Calculated properties

| formula | system | method | remark | energy of the transition state less that on the clean surface, both relative to the gas [eV] |
|---|---|---|---|---|
| the reaction Ru(CH2CHCH2)2(cod)* → Ru(CH2CHCH2)(cod)* + CH2CHCH2* on Ru(0001) precovered with 7.5 NH per nm² | 1.59 nm² cell, cod: 1,5-cyclooctadiene | RPBE//rev-vdW-DF2 | the layer has a lower arrangement that the search missed; it binds differently on the clean surface; the clean surface's value is doubtful | 1.26 |